First-principles data

Within BEEF-vdW on rescaled rev-vdW-DF2 geometries, subsurface interstitial F under the Mo(100) surface (the most weakly bound atom of an adsorbed layer of 10.1 F atoms/nm² (8 per cell), with the others left on the surface, most stable site up to 2.15 Å deep) (remark: the same calculation in rev-vdW-DF2 missed its lab check on pure metals) is found to have an energy relative to F on the surface of 4.24 eV.